wurtzite AlN in P63mc, Ge on Al's site next to a vacancy of N, net spin 0 μB at charge 0 and 1 μB at charge -1, in a metastable form at charge 0
functional: DFT (r2SCAN)
remark: one charge is never the lowest (negative U)
mass-weighted displacement ΔQ between the charge states (0/-1): 1.55 amu^½ Å
largest displacement of an atom between the charge states (0/-1): 0.15 Å

ordered Hf<sub>0.5</sub>Zr<sub>0.5</sub>O<sub>2</sub> in Pc, V<sub>O</sub>-V<sub>O</sub>, O sites coordinated by 2 Hf + 1 Zr (mean bond 2.11 Å) and by 2 Hf + 2 Zr (mean bond 2.19 Å), magnetic moment 0 μB for q = -2 and 1 μB for q = -3
functional: HISS
remark: one charge is never the lowest (negative U)
mass-weighted displacement ΔQ between the charge states (-2/-3): 2.37 amu^½ Å
largest displacement of an atom between the charge states (-2/-3): 0.13 Å

hexagonal La<sub>2</sub>O<sub>3</sub>, Co<sub>La</sub>, μ<sub>tot</sub>(q = -1) = 3 μB, μ<sub>tot</sub>(q = -2) = 2 μB, q = -2 in a metastable atomic configuration
functional: hybrid DFT (HSE06)
remark: it has rearranged away from the named sites
mass-weighted displacement ΔQ between the charge states (-1/-2): 6.98 amu^½ Å
largest displacement of an atom between the charge states (-1/-2): 0.78 Å

monoclinic ZrO<sub>2</sub> in P2<sub>1</sub>/c, Mn<sub>Zr</sub>, N↑ − N↓ equivalent to 3 μB at q = 0 and 4 μB at q = -1
functional: DFT (r2SCAN)
mass-weighted displacement ΔQ between the charge states (0/-1): 2.20 amu^½ Å
largest displacement of an atom between the charge states (0/-1): 0.23 Å

diamond cubic Si, Cl<sub>i</sub>-Sn<sub>Si</sub>, N↑ − N↓ equivalent to 0 μB at q = +1 and 1 μB at q = 0
functional: DD-r2SCAN
remark: the pair isn't bound at some charges
mass-weighted displacement ΔQ between the charge states (+1/0): 1.49 amu^½ Å
largest displacement of an atom between the charge states (+1/0): 0.20 Å

zincblende BAs, vanadium-for-B substitution, μ<sub>tot</sub>(q = 0) = 2 μB, μ<sub>tot</sub>(q = -1) = 3 μB, q = -1 in a metastable atomic configuration
functional: hybrid DFT (HSE06)
mass-weighted displacement ΔQ between the charge states (0/-1): 3.29 amu^½ Å
largest displacement of an atom between the charge states (0/-1): 0.26 Å

BN in F-43m, N<sub>B</sub>, N↑ − N↓ equivalent to 0 μB at q = +2 and 1 μB at q = +1
functional: hybrid DFT (HSE06)
mass-weighted displacement ΔQ between the charge states (+2/+1): 1.70 amu^½ Å
largest displacement of an atom between the charge states (+2/+1): 0.30 Å

wurtzite GaN in P6<sub>3</sub>mc, H<sub>i</sub>-Fe<sub>Ga</sub>, μ<sub>tot</sub>(q = +1) = 5 μB, μ<sub>tot</sub>(q = 0) = 4 μB, q = +1 in a metastable atomic configuration
functional: DD-r2SCAN
mass-weighted displacement ΔQ between the charge states (+1/0): 4.25 amu^½ Å
largest displacement of an atom between the charge states (+1/0): 1.04 Å

H_i in the interfacial region of SiO<sub>2</sub> on Si(110), z = 4.4 Å into a-SiO<sub>2</sub> (z = 0 at interface 1), nearest bonded atoms 1 O at q = +1 and 1 Si at q = -1
functional: hybrid DFT (HSE06)
remark: one site in one model; its rebonding leaves an atom further out short of a bond; its depth differs with its charge; this method missed its lab check; includes rebonding
mass-weighted displacement ΔQ between the charge states (+1/-1): 8.8 amu^½ Å

InGaZnO<sub>4</sub> in P2/m, V<sub>Zn</sub>-Ga<sub>Zn</sub>, cation-ordered cell, M = 1 μB at charge 0, M = 0 μB at charge -1
functional: hybrid DFT (HSE06)
remark: one charge is never the lowest (negative U)
mass-weighted displacement ΔQ between the charge states (0/-1): 2.66 amu^½ Å
largest displacement of an atom between the charge states (0/-1): 0.12 Å

baddeleyite-type HfO<sub>2</sub>, H<sub>i</sub>-S<sub>O</sub>, on O bonded to 3 Hf at 2.08 Å on average, magnetization 0 μB per cell at charge +1 and 1 μB per cell at charge 0
functional: hybrid DFT (HSE06)
remark: one charge is never the lowest (negative U)
mass-weighted displacement ΔQ between the charge states (+1/0): 2.41 amu^½ Å
largest displacement of an atom between the charge states (+1/0): 0.20 Å

4H-SiC, Si vacancy adjacent to a vanadium-for-Si substitution, one Si(h) and one Si(k) site, total magnetic moment 0 μB in charge state +1 and 1 μB in charge state 0, metastable configuration for charge +1
functional: DD-r2SCAN
remark: the same atoms are lower as another defect; the spin is unsure; may be a broken-symmetry spin state
mass-weighted displacement ΔQ between the charge states (+1/0): 0.74 amu^½ Å
largest displacement of an atom between the charge states (+1/0): 0.06 Å

β-Si<sub>3</sub>N<sub>4</sub> in P6<sub>3</sub>/m, H<sub>i</sub>-Mg<sub>Si</sub>, μ<sub>tot</sub>(q = 0) = 1 μB, μ<sub>tot</sub>(q = -1) = 0 μB, q = -1 in a metastable atomic configuration
functional: DFT (r2SCAN)
mass-weighted displacement ΔQ between the charge states (0/-1): 0.89 amu^½ Å
largest displacement of an atom between the charge states (0/-1): 0.09 Å

HfSiO<sub>4</sub> in I4<sub>1</sub>/amd, N<sub>O</sub>, μ<sub>tot</sub>(q = +2) = 1 μB, μ<sub>tot</sub>(q = +1) = 0 μB, q = +2 in a metastable atomic configuration
functional: HISS
remark: one charge is never the lowest (negative U); the same atoms are lower as another defect; the spin is unsure
mass-weighted displacement ΔQ between the charge states (+2/+1): 2.65 amu^½ Å
largest displacement of an atom between the charge states (+2/+1): 0.22 Å

interstitial hydrogen close to the interface between Al<sub>2</sub>O<sub>3</sub> and In<sub>0.5</sub>Ga<sub>0.5</sub>As(110), 0.1 Å into the amorphous Al2O3 from interface 2, the lower (110) face of In0.5Ga0.5As against Al2O3, bonded to 1 As at charge +1, bonded to 1 As at charge -1
functional: hybrid DFT (HSE06)
remark: one site in one model; one charge is only metastable; not converged with the cell's size; this method missed its lab check; includes rebonding
mass-weighted displacement ΔQ between the charge states (0/-1): 18.8 amu^½ Å

zinc-blende ZnSe in F-43m, As on Se's site, net spin 1 μB at charge 0 and 0 μB at charge -1
functional: DD-r2SCAN
mass-weighted displacement ΔQ between the charge states (0/-1): 2.90 amu^½ Å
largest displacement of an atom between the charge states (0/-1): 0.19 Å

β-Ga<sub>2</sub>O<sub>3</sub> in C2/m, S<sub>O</sub>, on O bonded to 3 Ga at 1.91 Å on average, magnetization 0 μB per cell at charge +4 and 1 μB per cell at charge +3, not the lowest-energy form at charge +4
functional: HISS
remark: it has rearranged away from the named sites; the same atoms are lower as another defect; one charge is never the lowest (negative U)
mass-weighted displacement ΔQ between the charge states (+4/+3): 6.68 amu^½ Å
largest displacement of an atom between the charge states (+4/+3): 0.66 Å

zinc-blende ZnS in F-43m, S on Zn's site, net spin 1 μB at charge +1 and 0 μB at charge 0
functional: HISS
mass-weighted displacement ΔQ between the charge states (+1/0): 4.48 amu^½ Å
largest displacement of an atom between the charge states (+1/0): 0.59 Å

cubic diamond (C), V<sub>C</sub>-Sn<sub>C</sub>, N↑ − N↓ equivalent to 1 μB at q = +1 and 2 μB at q = 0
functional: HISS
mass-weighted displacement ΔQ between the charge states (+1/0): 0.17 amu^½ Å
largest displacement of an atom between the charge states (+1/0): 0.01 Å

near-interfacial V_O center in the SiO<sub>2</sub> (amorphous)/β-Ga<sub>2</sub>O<sub>3</sub>(-201) stack, β-Ga<sub>2</sub>O<sub>3</sub> side of interface 1, 1.0 Å deep, site bound to 3 Ga atoms
functional: hybrid DFT (HSE06)
remark: one site in one model; this method missed its lab check; includes rebonding
mass-weighted displacement ΔQ between the charge states (+2/0): 14.3 amu^½ Å

zincblende GaAs, As<sub>i</sub>, μ<sub>tot</sub>(q = +1) = 0 μB, μ<sub>tot</sub>(q = 0) = 1 μB, q = 0 in a metastable atomic configuration
functional: hybrid DFT (HSE06)
mass-weighted displacement ΔQ between the charge states (+1/0): 13.49 amu^½ Å
largest displacement of an atom between the charge states (+1/0): 0.76 Å

zincblende Si<sub>0.5</sub>Ge<sub>0.5</sub> in F-43m, Ir<sub>Si</sub>, ordered alloy, total magnetic moment 1 μB for q = 0 and 0 μB for q = -1
functional: HISS
remark: the same atoms are lower as another defect; the spin is unsure
mass-weighted displacement ΔQ between the charge states (0/-1): 3.25 amu^½ Å
largest displacement of an atom between the charge states (0/-1): 0.15 Å

O_i point defect near the interface of a-Al<sub>2</sub>O<sub>3</sub> on a-SiO<sub>2</sub>, distance to interface 2 = 0.9 Å, in a-Al<sub>2</sub>O<sub>3</sub>, CN(Al) = 4 at q = +2, CN(Al) = 4 at q = -2
functional: hybrid DFT (HSE06)
remark: one site in one model; the defect moves or rebonds away from this site; this method missed its lab check; includes rebonding
mass-weighted displacement ΔQ between the charge states (0/-2): 9.5 amu^½ Å

interstitial C near the interface of nitrided SiO2 on the polar faces of 4H-SiC, 0.6 Å into the amorphous SiO2 from interface 2, the C face, (000-1), of 4H-SiC against nitrided SiO2, bonded to 1 C + 1 O at charge +2, bonded to 1 C + 1 O + 1 Si at charge -2
functional: hybrid DFT (HSE06)
remark: one site in one model; includes a wider rearrangement of the stack; this method missed its lab check; includes rebonding
mass-weighted displacement ΔQ between the charge states (+2/0): 7.0 amu^½ Å

alpha-Al<sub>2</sub>O<sub>3</sub>, Tc<sub>Al</sub>, N↑ − N↓ equivalent to 2 μB at q = +2 and 3 μB at q = +1
functional: hybrid DFT (HSE06)
mass-weighted displacement ΔQ between the charge states (+2/+1): 1.07 amu^½ Å
largest displacement of an atom between the charge states (+2/+1): 0.12 Å

argutite (GeO<sub>2</sub>), Co<sub>Ge</sub>, μ<sub>tot</sub>(q = -1) = 2 μB, μ<sub>tot</sub>(q = -2) = 3 μB, q = -1 in a metastable atomic configuration
functional: HISS
remark: a lower electronic state was found
mass-weighted displacement ΔQ between the charge states (-1/-2): 1.27 amu^½ Å
largest displacement of an atom between the charge states (-1/-2): 0.13 Å

alpha-quartz SiO<sub>2</sub> in P3<sub>2</sub>21, Na<sub>i</sub>-Ge<sub>Si</sub>, μ<sub>tot</sub>(q = +1) = 0 μB, μ<sub>tot</sub>(q = 0) = 1 μB, q = +1 in a metastable atomic configuration
functional: HISS
remark: one charge is never the lowest (negative U)
mass-weighted displacement ΔQ between the charge states (+1/0): 8.16 amu^½ Å
largest displacement of an atom between the charge states (+1/0): 0.83 Å

O_i point defect near the interface of a-Al<sub>2</sub>O<sub>3</sub> on a-InGa<sub>3</sub>Zn<sub>2</sub>O<sub>8</sub>, at a depth of 3.6 Å in amorphous Al<sub>2</sub>O<sub>3</sub> from interface 1, bonded to 1 Al + 1 O for q = +1 and to 4 Al for q = -2
functional: hybrid DFT (HSE06)
remark: one site in one model; a metastable level; this method missed its lab check; includes rebonding
mass-weighted displacement ΔQ between the charge states (-1/-2): 10.7 amu^½ Å

interstitial O near the interface of amorphous HfO2 on amorphous InGaZnO4, 3.2 Å into the amorphous HfO2 from interface 2, bonded to 1 Hf + 1 O at charge +2, bonded to 1 Ga + 2 In + 1 Zn at charge -2
functional: hybrid DFT (HSE06)
remark: one site in one model; the defect moves or rebonds away from this site; not converged with the cell's size; its depth differs with its charge; this method missed its lab check; includes rebonding
mass-weighted displacement ΔQ between the charge states (+2/0): 23.7 amu^½ Å

vacant O site near the amorphous Al<sub>2</sub>O<sub>3</sub>/monolayer WSe<sub>2</sub> interface, d = 5.8 Å from interface 1 into a-Al<sub>2</sub>O<sub>3</sub>, local coordination 4 × Al
functional: HSE06+D3(BJ)
remark: one site in one model; a metastable level; this method missed its lab check; includes rebonding
mass-weighted displacement ΔQ between the charge states (+1/0): 7.3 amu^½ Å

missing Ga atom near the Al<sub>2</sub>O<sub>3</sub>/Ga-terminated GaAs(001) interface, IF 1, upper cation-terminated (001) GaAs face against Al<sub>2</sub>O<sub>3</sub>, depth 0.1 Å in GaAs, NN: 2 As, 3 O
functional: hybrid DFT (HSE06)
remark: one site in one model; includes a wider rearrangement of the stack; the defect moves or rebonds away from this site; not converged with the cell's size; this method missed its lab check; includes rebonding
mass-weighted displacement ΔQ between the charge states (+1/-1): 29.7 amu^½ Å

oxygen vacancy (V_O) close to the interface between amorphous HfO<sub>2</sub> and amorphous Al<sub>2</sub>O<sub>3</sub>, d = 1.9 Å from interface 1 into a-Al<sub>2</sub>O<sub>3</sub>, local coordination 3 × Al
functional: hybrid DFT (HSE06)
remark: one site in one model; not converged with the cell's size; a lower structure may be missing; this method missed its lab check; includes rebonding
mass-weighted displacement ΔQ between the charge states (+2/0): 13.7 amu^½ Å